1. a-La2Si2O7, reaction Si-O + NH3 → Si-NH2 + H-O of one molecule with one Si-O bond, for one 1.63 Å Si–O bond chosen for a low-energy transition state, attacked Si bonded to 4 O, leaving O bonded to 1 Si and 2 La at 100° and 130° to that bond: rev-vdW-DF2 on r2SCAN+rVV10 geometries (remark: the same calculation in r2SCAN+rVV10 missed its lab check on reaction energies; a learned potential made the glass; other bonds change too; the search is unsure in glasses with a metal; includes a lasting rearrangement of the glass) Δ_rE relative to the infinitely separated molecule and glass, negative if exoergic -0.17 eV